Computed values

- Ca3Mg3Zn2 in P-62m, #189: PET-OMAD-S (machine-learned potential) modulus of rigidity (Hill average) 14.39 GPa, Young's modulus (Voigt–Reuss–Hill average) 37.34 GPa, elastic constant C11 51.13 GPa, elastic constant C12 20.57 GPa, elastic constant C13 25.66 GPa, elastic constant C33 34.35 GPa
- BaRuCoAs2 in I-4m2, #119: r²SCAN resistivity ρ at 300 K 38 uOhm cm
- RbKBaSrI6 in R3: r²SCAN+D4 (remark: doubtful: it includes the strain energy of another functional's geometry) enthalpy of formation -2.1 eV atom⁻¹
- CaAl2S4 in Cccm, #66: PBEsol total (electronic + ionic) dielectric constant 10